Simulation summary

ThCr2Si2-type Ni$_2$BaAs$_2$ | PET-OMat-S (machine-learned potential) | enthalpy of formation: -0.64 eV per atom
SiSn [Imm2] | SCAN (remark: doubtful: it includes the strain energy of another functional's geometry) | enthalpy of formation: 0.20 eV per atom
Hf2S2SeTe [Pm] | r2SCAN+D3(BJ) | enthalpy of formation: -1.57 eV per atom
Al$_3$In$_5$AsPSb$_6$ [Pm] | DFT (r2SCAN) (remark: doubtful: it includes the strain energy of another functional's geometry) | enthalpy of formation: -0.27 eV per atom
VLi$_6$Br$_4$Cl$_4$ [I4/mmm] | rSCAN (remark: doubtful: it includes the strain energy of another functional's geometry) | enthalpy of formation: -1.86 eV per atom
SnHfGe$_2$Si$_4$O$_{16}$ [C2] | DFT (PBE) | enthalpy of formation: -2.33 eV per atom
AgP$_2$BiSe$_6$ [P2$_1$] | DFT (PBEsol) (remark: doubtful: it includes the strain energy of another functional's geometry) | enthalpy of formation: -0.12 eV per atom
CoMg$_4$O$_5$ [R-3m] | DFT (PBEsol) | enthalpy of formation: -2.38 eV per atom